Computed values

hybrid DFT (HSE06) predicts that Ta3Al2 (P4/mbm) has a computed band gap of 0.00 eV. DFT (r2SCAN) gives Mg4Cu2Zn (R-3m) a computed band gap of 0.00 eV. hybrid DFT (HSE06) predicts that ordered HgS0.4Te0.6 (I-4m2) has a computed band gap of 0.00 eV. rVV10 gives a 2D sheet of VSn3SSe7 (Pm) (1-layer) a computed band gap of 0.00 eV. DFT-LDA predicts that the (010) surface of Hg3STe2 (Cmc21) (3.8 Å film) has a computed band gap of 0.91 eV. hybrid DFT (HSE06) predicts that Ni5Cu(11-20) surface (P-6m2) (3.7 Å thick) has a computed band gap of 0.00 eV. hybrid DFT (HSE06) gives the (10-10) surface of Au3CuIn2Sn6 (P-3m1) (11.4 Å film) a computed band gap of 0.00 eV. sX-LDA gives ordered AlP0.5As0.5(100) surface (Pca2_1) (3.4 Å thick) a computed band gap of 2.30 eV. DFT (PBEsol) gives Ni4InAuZn2 (Cmmm) a computed band gap of 0.00 eV. rMS-RPBEl gives the (0001) surface of Y4Ir2Pd (R-3m) (15.6 Å film) a computed band gap of 0.00 eV. HSE03 gives a 2D sheet of SbBO3 (P-1) (4-layer) a computed band gap of 3.97 eV. hybrid DFT (HSE06) gives ZrHf4Co (P4/mmm) a computed band gap of 0.00 eV. vdW-DF predicts that Hf6Sb2As(10-10) surface (P-62m) (6.5 Å thick) has a computed band gap of 0.00 eV. r²SCAN+SOC predicts that YNbSi (P4/nmm) has a computed band gap of 0.00 eV. hybrid DFT (HSE06) predicts that Co3Pt(100) surface (I4/mmm) (9.0 Å thick) has a computed band gap of 0.00 eV. DFT (PBEsol) gives Sc3AuO6 (P-1) a computed band gap of 1.85 eV. hybrid DFT (HSE06) gives a (100) slab of PdGa3 (thickness ≈ 8 Å, Cd substituted for the outermost Ga) a computed band gap of 0.00 eV. hybrid DFT (HSE06) predicts that a (11-20) film of HfN (about 8 Å thick, with Mo for the outermost Hf) has a computed band gap of 0.00 eV. hybrid DFT (HSE06) predicts that the (001) surface of AuZn5 (P21/m) (11.3 Å film) has a computed band gap of 0.00 eV. HISS predicts that BaOsF6 (R-3) has a computed band gap of 3.39 eV. hybrid DFT (HSE06) gives PtAu(10-10) surface (P6_3/mmc) (14.5 Å thick) a computed band gap of 0.00 eV. As measured, bulk Au0.5Pt0.5 (alloy) has a band gap of 0 eV (metallic, no gap). DFT (PBEsol) gives CdO(0001) surface (P6_3/mmc) (9.5 Å thick) a computed band gap of 0.35 eV. Experiment gives bulk CdO (Fm-3m) an optical gap of 2.3 eV (direct). HISS predicts that Zr6Ga2P (P-62m) has a computed band gap of 0.00 eV. DFT (r2SCAN) predicts that MnCu3Al6(11-20) surface (P3m1) (6.1 Å thick) has a computed band gap of 0.00 eV.